Simulation summary

* CuGaSeS [Cc]: r2SCAN meta-GGA quadrupole coupling size (Ga) 2.08 MHz, highest NQR line (Ga) 1.06 MHz, field gradient Vzz (Se) -18.1 ×10²¹ V/m², field gradient's asymmetry (Se) 0.67, field gradient Vzz (S) -7.04 ×10²¹ V/m², field gradient's asymmetry (S) 0.93
* FeSb4 [C2221, #20]: r2SCAN meta-GGA hole mass (along a) 1.3 m_e, hole mass (along c) 2.2 m_e, hole mass (along b) 5.9 m_e
* In6Au4Rb [P-6m2, #187]: r2SCAN meta-GGA states at the Fermi level per eV per atom of its element (Au 5d) 0.073, states at the Fermi level per eV per atom of its element (In 5s) 0.11, states at the Fermi level per eV per atom of its element (In 5p) 0.34
* ErZnAl [P63/mmc]: r2SCAN meta-GGA width of hyperbolic range 0.00 eV, mean interband ε2 from 800 to 2500 nm 20
* ZnIr2Sc2 [C2/c, #15]: r2SCAN meta-GGA permittivity at 633 nm (ε1) 4.5, permittivity at 633 nm (ε2) 21
* Al2NbTi9 [P4/mmm, #123]: r2SCAN meta-GGA net magnetic moment 0.00 μB per atom
* spinel MgGd2Se4: r²SCAN+rVV10 energy above hull 41 meV/atom, cohesive energy 4.96 eV/atom, density 5.47 g/cm³
* SnHf4C2Te [P-6m2, #187]: r2SCAN meta-GGA states at the Fermi level 0.28 per eV per atom
* Ir7Rh2La3 [R-3m, #166]: r2SCAN meta-GGA mean Bader charge (La) 1.57 e, mean Bader charge (Rh) -0.19 e, mean Bader charge (Ir) -0.62 e
* BiYbBa2Na3Sb2 [Amm2, #38]: r²SCAN+rVV10 band centre from the valence band top (filled shells, Sb 5p) -2.16 eV
* Ag2KSbSe4 [I-42m, #121]: r²SCAN+rVV10 field gradient Vzz (K) 0.34 ×10²¹ V/m², field gradient's asymmetry (K) 0.00, quadrupole coupling size (K) 0.498 MHz, highest NQR line (K) 0.249 MHz, field gradient Vzz (Ag) 9.46 ×10²¹ V/m², field gradient's asymmetry (Ag) 0.00
* Pd2TaTi [P4/mmm, #123]: r2SCAN meta-GGA elastic constant (C11) 340 GPa, elastic constant (C12) 94.6 GPa, elastic constant (C13) 140 GPa, elastic constant (C33) 308 GPa, elastic constant (C44) 98.9 GPa, elastic constant (C66) 23.6 GPa
* Ga3Zn4Mg2 [P-1, #2]: r2SCAN meta-GGA field gradient Vzz (Mg) -0.50 ×10²¹ V/m², field gradient's asymmetry (Mg) 0.62, quadrupole coupling size (Mg) 2.39 MHz, highest NQR line (Mg) 0.673 MHz
* AuPd6Zr [P4/mmm, #123]: r2SCAN meta-GGA volume 15.8 Å³ per atom
* SnCu2Y2 [P4/mbm, #127]: r2SCAN meta-GGA electrons per atom (filled shells, Y 4d) 2.2, band centre from the Fermi level (filled shells, Y 4d) -2.18 eV, electrons per atom (filled shells, Cu 3d) 9.7, band centre from the Fermi level (filled shells, Cu 3d) -3.39 eV, electrons per atom (filled shells, Sn 5s) 1.4, band centre from the Fermi level (filled shells, Sn 5s) -7.71 eV
* Al2IrRhCa [P4/nmm, #129]: r2SCAN meta-GGA shear modulus 38.0 GPa, Young's modulus 103 GPa, Poisson ratio 0.36, density 7.18 g/cm³, hydrostatic bulk modulus 120 GPa, universal anisotropy index 0.18
* Hf2ON2 [P1, #1]: r²SCAN shifted to the HSE06 gap refractive index at 589 nm (at 46° from a) 2.55, refractive index at 589 nm (at 39° from b) 2.58, refractive index at 589 nm (at 48° from a) 2.60
* C8H6Br2O4 [P21/c]: r²SCAN+rVV10 electron density of states mass 8.8 m_e, effective density of conduction states at 300 K 6.5e+20 per cm³, distance to the next conduction band 0.00 eV, hole mass 3.7 m_e, hole density of states mass 3.5 m_e, effective density of valence states at 300 K 1.7e+20 per cm³
* ZrHg2S2 [P-3m1, #164]: r²SCAN+rVV10 shifted to the HSE06 gap refractive index at long wavelengths 3.91, electronic permittivity 15.3, refractive index at 589 nm 3.99, birefringence at long wavelengths 0.527, birefringence at 589 nm 0.864, onset of direct absorption at 1 per μm 0.49 eV
* Cr2CoB2 [Immm]: r2SCAN meta-GGA quadrupole coupling size (Co) 15.4 MHz, highest NQR line (Co) 3.08 MHz, field gradient Vzz (B) -0.21 ×10²¹ V/m², field gradient's asymmetry (B) 0.95, quadrupole coupling size (B) 0.207 MHz, highest NQR line (B) 0.118 MHz
* NiCu2Ge [I4/mmm, #139]: r2SCAN meta-GGA calculated band gap 0.00 eV
* Li4Sn3O8 [R-3m]: r2SCAN meta-GGA nearest neighbours (Li–O) 1.88 Å, nearest neighbours (Sn–O) 2.07 Å
* BeSrGeO4 [I-4, #82]: HSE06 hybrid DFT calculated band gap 6.20 eV
* BaFe2P2O8 [P1, #1]: r²SCAN+U mean electron effective mass 14.00 electron masses
* AlAc2KO5 [I4/mcm, #140]: r2SCAN meta-GGA mean electron effective mass 0.49 electron masses
* Sn2Au4Y [R-3m, #166]: r2SCAN meta-GGA reflectance (450 nm) 47 %, reflectance (550 nm) 68 %, reflectance (633 nm) 76 %, reflectance (650 nm) 77 %
* Ru3Nb2Si2 [R3m, #160]: r2SCAN meta-GGA energy above hull 45 meV/atom, cohesive energy 6.47 eV/atom, density 8.44 g/cm³
* HgAg2K2Cl6 [C2/m, #12]: r²SCAN+rVV10 mean electron effective mass 0.66 electron masses
* BiCaLi [P-62m, #189]: r²SCAN+rVV10 shifted to the HSE06 gap calculated onset above band gap 0.14 eV, onset of direct absorption at 10 per μm 2.30 eV, direct absorption at 589 nm 4.3 per μm, efficiency of an ideal solar cell 0.5 μm thick by direct absorption 26.2 %
* MgScO4B [Pmc21, #26]: r2SCAN meta-GGA mean Bader charge (Mg) 1.77 e, mean Bader charge (Sc) 2.11 e, mean Bader charge (B) 2.41 e, mean Bader charge (O) -1.57 e
* RuAlSr4O8 [Cmmm, #65]: HSE06 hybrid DFT calculated band gap 2.47 eV
* In9Cu4Sc11 [Cmmm, #65]: r2SCAN meta-GGA calculated band gap 0.00 eV